First-principles data

Task: estimate the transition-state theory on HSE06-D3(BJ)//r2SCAN+rVV10 result for the etch step (*Si)2(*SiH)SiH + Cl2(g) → (*Si)2SiHCl + *SiHCl (Cl2 breaking the Si-Si dimer bond) on Si(100)-(2×1), with one H on each dimer atom (1.18 nm² cell) (remark: r2SCAN+rVV10 missed its lab check on barriers; a lower path may exist).
Answer: log10 of the rate of crossing the barrier in s⁻¹ (from the gas at 1 Torr, per free site, 25 °C) -2.4, log10 of the rate of crossing the barrier in s⁻¹ (from the gas at 1 Torr, per free site, 250 °C) -0.1, log10 of the rate of crossing the barrier in s⁻¹ (from the gas at 1 Torr, per free site, 600 °C) 1.2, log10 of the rate constant of crossing the barrier in s⁻¹ (from the adsorbed state, 25 °C) 3.7 and log10 of the rate constant of crossing the barrier in s⁻¹ (from the adsorbed state, 250 °C) 7.3

Task: estimate the transition-state theory on HSE06-D3(BJ)//r2SCAN+rVV10 result for the etch step (*O)3Si(CH3) + HF(g) → (*O)2SiF(CH3) + *OH (HF breaking the Si-O back bond) on α-cristobalite SiO2(101) surface with 4.9 single silanols/nm² (1.63 nm² cell) (remark: r2SCAN+rVV10 missed its lab check on barriers).
Answer: log10 of the rate of crossing the barrier in s⁻¹ (from the gas at 1 Torr, per free site, 25 °C) -15.7, log10 of the rate of crossing the barrier in s⁻¹ (from the gas at 1 Torr, per free site, 250 °C) -8.0, log10 of the rate of crossing the barrier in s⁻¹ (from the gas at 1 Torr, per free site, 600 °C) -3.8, log10 of the rate constant of crossing the barrier in s⁻¹ (from the adsorbed state, 25 °C) -14.7, log10 of the rate constant of crossing the barrier in s⁻¹ (from the adsorbed state, 250 °C) -3.1 and log10 of the rate constant of crossing the barrier in s⁻¹ (from the adsorbed state, 600 °C) 3.0